Computed values

Calculations on a neutral Ni-on-Mg antisite in MgNi4P2 in P42/mnm (28-atom cell) with PBEsol+DMFT yield a largest long-lived d-shell local moment in the paramagnetic state of 0.104 μB and a maximum instantaneous local moment of a d shell of 1.003 μB.

Calculations on an As_Sn center in L12 Pd₃Sn in Pm3̄m (1 in every 8 substituted) with hybrid DFT (HSE06) (remark: doubtful: it includes the strain energy of another functional's geometry) yield a ΔE_sub of 1.45 eV.

With r²SCAN+SOC, we obtain for a (110) slab of tetragonal Sr-Ca-Mg compound SrCa₅Mg₄ in P4/mmm (d_slab = 11.1 Å) a calculated Eg of 0.00 eV.

Calculations on Al substituting for Mg in MgV2O4 in Imma (1 in 4) with hybrid DFT (HSE06) yield a density of states within about 0.4 eV of the Fermi energy of 0.068 states/eV per atom, a spin polarization near EF of 100 %, a net magnetic moment of the simulation cell (spin only) of 17 μB and a largest on-site spin moment of 1.849 μB.

Calculations on a (100) slab of tetragonal triiron aluminide (Fe₃Al) in I4/mmm (d_slab = 6.0 Å) with HISS (remark: doubtful: it includes the strain energy of another functional's geometry) yield a surface energy γ of 1.64 J/m².

Calculations on a (010) slab of orthorhombic Sc-Ir-Co compound Sc₆IrCo₅ in Cmmm (d_slab = 6.6 Å) with r²SCAN+rVV10 yield a density of states within about 0.2 eV of the Fermi energy of 0.723 states/eV per atom, a spin polarization near EF of -31.05 % and a largest on-site spin moment of 1.476 μB.

With r²SCAN+D4, we obtain for the (100) surface of In5GaSb6 in C2 (6.8 Å film) a surface energy γ of 0.56 J/m².

With PET-OMat-S (machine-learned potential), we obtain for a Sn_Pb center (site 2 of 2) in monoclinic Cs-Rb-Cd-Pb compound Cs₃RbCd₂Pb₂ in Pm (1 in every 8 substituted) a ΔE_sub of -0.16 eV.

With DFT (LDA), we obtain for a neutral Sn-on-S antisite (site 1 of 2) in Sn2SSe3 in P3m1 (36-atom cell, from the pure elements) (remark: doubtful: it includes the strain energy of another functional's geometry) an E_form of 1.29 eV.

Calculations on a (100) slab of tetragonal BFe₂SiY in I4mm (d_slab = 3.7 Å) with hybrid DFT (HSE06) yield a density of states within about 0.2 eV of the Fermi energy of 0.428 states/eV per atom and a largest on-site spin moment of 2.812 μB.

Calculations on orthorhombic Ge₂Si₂TiW in F222 with PET-OMAD-S (machine-learned potential) yield a Hill-averaged shear modulus GH of 106.4 GPa, a VRH Young's modulus of 262.2 GPa, a νH of 0.232, a polycrystalline longitudinal sound velocity of 6.028 km s⁻¹, a S-wave velocity of the polycrystalline material of 3.562 km s⁻¹ and a Debye characteristic temperature from elastic data of 484.1 K.

With DFT (LDA), we obtain for vanadium substituting for Co in C15 Co₂Nb in Fd3̄m (1 in every 16 substituted) a ΔE_sub of -0.26 eV.

With hybrid DFT (HSE06), we obtain for a neutral Sr vacancy in Sr2InSbO6 in C2/m (30-atom cell, from the pure elements) (remark: doubtful: it includes the strain energy of another functional's geometry) an E_form of 10.65 eV.

Calculations on tetragonal Ta₄AlGe (tantalum aluminum germanide) in I422 with BEEF-vdW yield a density of states within about 0.4 eV of the Fermi energy of 0.619 states/eV per atom.

With optPBE-vdW, we obtain for Mo substituting for V in A15 V3Ge in Pm-3n (8.33% Mo) a density of states within about 0.4 eV of the Fermi energy of 1.217 states/eV per atom.

Calculations on tetragonal BaMnIrAs₂ (barium manganese iridium arsenide) in I4̄m2 with DFT (r2SCAN) (remark: not the ground state) yield a total magnetic moment per atom of 0.63 Bohr magnetons per atom.